DFT results

We ran r2SCAN+U on Cu₂F₆Fe [P2₁/c, monoclinic] and found that its energy above hull is 60 meV/atom and its density is 4.46 g/cm³.